Calculated properties

Within DFT-PBE, monoclinic Cu2As2O7 (space group C2) (+2% equibiaxial strain in (100)) (remark: not the ground state; doubtful) is found to have an energy relative to the unstrained cell of 3.927 meV/atom. alpha-Bi (+3% [1-100]/[0001] shear strain) was studied in DFT (LDA), where its energy relative to the unstrained cell equals 1.698 meV/atom and its shear stress equals 0.573 GPa. Within MACE-MPA-0 (machine-learned potential), WMo7N8 (space group P-6m2) (-3% uniaxial strain along [1-100], other dimensions held) is found to have an energy relative to the unstrained cell of 20.71 meV/atom and a uniaxial stress, positive in tension of -23.12 GPa. trigonal HfZr2TaN4 (space group P3m1) (biaxially strained by -1.5% in the (0001) plane, cell otherwise fixed) was studied in PET-OMAD-S (machine-learned potential), where its energy relative to the unstrained cell equals 10.22 meV/atom and its mean in-plane stress, positive in tension equals -9.894 GPa. Within DFT-PBE, Mg2CdZnO4 (space group C2/m) (+2% biaxial strain in the (100) plane) (remark: doubtful: it includes the strain energy of another functional's geometry) is found to have an energy relative to the unstrained cell of -1.716 meV/atom. trigonal W2MoO9 (space group P-3m1) (+2% equibiaxial strain in (0001)) was studied in DFT-PBE, where its energy relative to the unstrained cell equals 9.557 meV/atom and its mean in-plane stress, positive in tension equals 5.579 GPa. Within DFT-PBEsol, hexagonal LaH2F (space group P6/mmm) (uniaxial strain ∥ [11-20]: -2%) is found to have an energy relative to the unstrained cell of 2.377 meV/atom and a uniaxial stress, positive in tension of -2.027 GPa. Within PET-OMat-S (machine-learned potential), GaAl3P2As2 (space group Pm) (+2% biaxial strain in the (001) plane, other dimensions held) is found to have an energy relative to the unstrained cell of 9.369 meV/atom and a mean in-plane stress, positive in tension of 3.254 GPa. Within DFT-PBEsol, rhombohedral InGaZnO4 (space group R3m) (+1.2% equibiaxial strain in (0001)) is found to have an energy relative to the unstrained cell of 2.520 meV/atom and a mean in-plane stress, positive in tension of 3.000 GPa. Within DFT-PBE, Ba2AlTaO6 (space group P4/mmm) (+1.8% shear strain between [100] and [001]) is found to have an energy relative to the unstrained cell of 1.569 meV/atom and a shear stress of 2.127 GPa. tetragonal Si2GeSn (space group P-4m2) (+2% equibiaxial strain in (001)) was studied in GFN1-xTB (tight binding), where its energy relative to the unstrained cell equals 5.453 meV/atom and its mean in-plane stress, positive in tension equals 1.738 GPa. Within PET-MAD-S 1.6 (machine-learned potential), Pd5InAs (space group P4/mmm) (-1.5% biaxial strain in the (001) plane) is found to have an energy relative to the unstrained cell of 4.929 meV/atom and a mean in-plane stress, positive in tension of -3.382 GPa. Within PET-OMat-S (machine-learned potential), monoclinic Al2Ga2SiO8 (space group C2/m) (+1.6% uniaxial deformation along [100], cell otherwise fixed) is found to have an energy relative to the unstrained cell of 1.737 meV/atom and a uniaxial stress, positive in tension of 3.364 GPa. Within MACE-MPA-0 (machine-learned potential), tetragonal CdHgS2 (space group P-4m2) (-2.25% equibiaxial strain in (001)) is found to have an energy relative to the unstrained cell of 3.231 meV/atom and a mean in-plane stress, positive in tension of -0.867 GPa. Within PET-OMAD-S (machine-learned potential), SnGeSi8 (space group R3m) (+1.5% biaxial strain in the (0001) plane, other dimensions held) is found to have an energy relative to the unstrained cell of 5.611 meV/atom and a mean in-plane stress, positive in tension of 2.684 GPa. cubic La4BiSb3 (space group Pm-3m) (uniaxial strain ∥ [001]: -2.25%) was studied in DFT-PBE, where its energy relative to the unstrained cell equals 6.821 meV/atom and its uniaxial stress, positive in tension equals -2.853 GPa.